Calculations on CoSn₂ [#140] (uniaxial strain ε = +2.4% along [100]) with HSE (remark: without LO-TO splitting) yield a highest zone-center phonon frequency of 233 cm⁻¹.
Calculations on LaMnSbO₆ [#149] with PET-OMat-S (machine-learned potential) (remark: without LO-TO splitting) yield a highest zone-center phonon frequency of 651 cm⁻¹.